Computed values

Compound, Space group, Method, G [GPa], Elastic modulus (E) [GPa]
K2MgSiS4, "P4/nbm, No. 125", r2SCAN+rVV10, 18, 45
La2AlN3, C2/c, r2SCAN, 66, 171
ordered Ta0.5Nb0.5Re, "Fm-3m, No. 225", r2SCAN, 151, 386
Li2Sn3O7, "P-1, No. 2", r2SCAN+rVV10, 49, 122